Simulation summary

compound, system, theory, remark, result
reaction Ru(Me-amd)2* → Ru(Me-amd)* + Me-amd* on Ru(10-15), "Me-amd: N,N'-dimethylacetamidinate", rev-vdW-DF2, "this method missed its lab check; the barrier may be too low, as DFT didn't follow the whole path; the barrier may be far too high, as the path may not begin at the reactant's lowest pose", activation barrier from the adsorbed reactant 0.30 eV
surface reaction BH2Cl_ads → BH2_ads + Cl_ads on single-crystal Mo(110), -, r2SCAN+rVV10//rev-vdW-DF2, the same calculation in rev-vdW-DF2 missed its lab check; the saddle has no imaginary mode on a rigid slab, activation barrier from the adsorbed reactant 0.14 eV; energy of the transition state relative to the gas-phase reactant -2.83 eV
the reaction CCHCHCHCHC* → CCHCHCCHC* + H* on Rh(111), -, optB88-vdW//rev-vdW-DF2, the same calculation in rev-vdW-DF2 missed its lab check, activation barrier from the adsorbed reactant 0.93 eV